DFT results

Hf$_{2}$NbZr$_{3}$GeSi$_{2}$ (space group Amm2) was studied in AM05, where its density of states within about 0.4 eV of the Fermi energy equals 0.498 states/eV per atom.